Computed values

We ran transition-state theory on rev-vdW-DF2//r²SCAN+rVV10 on the reaction O-H* + Mo(NtBu)2(NMe2)2 → O-Mo(NtBu)2(NMe2)* + HNMe2 (Mo(NtBu)2(NMe2)2 = bis(tert-butylimido)bis(dimethylamido)molybdenum) on hydroxylated m-ZrO2(-111) with 4.5 bridging OH/nm² (1.33 nm² periodic slab, gas held at 10 Pa) (remark: this method missed its lab check on sticking probabilities; a lower path may exist; includes a rearrangement of the surface) and found that its log10 of the net rate per site in s⁻¹ at 150 °C, ignoring competing reactions is 4.0, its log10 of the net rate per site in s⁻¹ at 250 °C, ignoring competing reactions is 2.3, its log10 of the net rate per site in s⁻¹ at 350 °C, ignoring competing reactions is 0.8 and its log10 of the net rate per site in s⁻¹ at 450 °C, ignoring competing reactions is -0.3. When wurtzite-type Al0.67Sc0.33N doped with magnesium on 2.08% of the cation sites and oxygen on 2.08% of the anion sites (stress-free, Al31Sc16MgN47O SQS supercell, one configuration) is calculated with HSE06 hybrid DFT, the stiffened longitudinal acoustic velocity along c is 8.75 km/s.